{"compound": "hafnium silicon telluride", "space_group": "P4/nmm, No. 129", "method": "r2SCAN+rVV10", "total solar absorptance of a smooth, flat surface [%]": 57, "plasmonic FOM (−Re ε/Im ε) at 633 nm": 0.00, "optical reflectivity at a wavelength of 633 nm [%]": 36, "visible light transmittance of a film 10 nm thick [%]": 40, "polarised reflectance contrast ΔR at 633 nm [points]": 1}
{"compound": "BiYTe6", "space_group": "Amm2, No. 38", "method": "r2SCAN+rVV10", "total solar absorptance of a smooth, flat surface [%]": 39, "plasmonic FOM (−Re ε/Im ε) at 633 nm": 0.33, "optical reflectivity at a wavelength of 633 nm [%]": 60}
{"compound": "Zr2Se3", "space_group": "C2/m, No. 12", "method": "r²SCAN", "total solar absorptance of a smooth, flat surface [%]": 56, "plasmonic FOM (−Re ε/Im ε) at 633 nm": 0.00, "optical reflectivity at a wavelength of 633 nm [%]": 29, "T_vis (10 nm film) [%]": 63}
{"compound": "antifluorite Rh2As", "method": "r²SCAN", "total solar absorptance of a smooth, flat surface [%]": 43, "plasmonic FOM (−Re ε/Im ε) at 633 nm": 0.00, "optical reflectivity at a wavelength of 633 nm [%]": 49, "visible light transmittance of a film 10 nm thick [%]": 26}
{"compound": "zirconium diantimonide", "space_group": "P4/nmm, No. 129", "method": "r2SCAN+rVV10", "total solar absorptance of a smooth, flat surface [%]": 46, "plasmonic FOM (−Re ε/Im ε) at 633 nm": 0.00, "optical reflectivity at a wavelength of 633 nm [%]": 59}
{"compound": "SrNi2Ge2", "space_group": "I4/mmm", "method": "r²SCAN", "total solar absorptance of a smooth, flat surface [%]": 45, "plasmonic FOM (−Re ε/Im ε) at 633 nm": 0.00, "optical reflectivity at a wavelength of 633 nm [%]": 37, "visible light transmittance of a film 10 nm thick [%]": 36, "polarised reflectance contrast ΔR at 633 nm [points]": 10, "principal plasma energy ratio ħω_p,mid/ħω_p,max": 1}
{"compound": "Ir2BaP2", "space_group": "I4/mmm, No. 139", "method": "r2SCAN+rVV10", "total solar absorptance of a smooth, flat surface [%]": 56, "plasmonic FOM (−Re ε/Im ε) at 633 nm": 0.00, "optical reflectivity at a wavelength of 633 nm [%]": 39}
{"compound": "ordered Hf1.5Ti0.5NCl2", "space_group": "P3m1, No. 156", "method": "r2SCAN+rVV10", "total solar absorptance of a smooth, flat surface [%]": 51, "plasmonic FOM (−Re ε/Im ε) at 633 nm": 0.00, "optical reflectivity at a wavelength of 633 nm [%]": 45, "polarised reflectance contrast ΔR at 633 nm [points]": 19}